With GGA-PBE, we obtain for HgTeI6 (No. 1) a net magnetic moment of 0.00 μB/atom.